[optB88-vdW] orthorhombic ZrHf3N4 (Pmmm) (remark: doubtful: it includes the strain energy of another functional's geometry): formation energy = -2.11 eV/atom
[DFT (PBE)] monoclinic Ta2ScLuO8 (Cm): mean atomic volume = 14.6 A^3/atom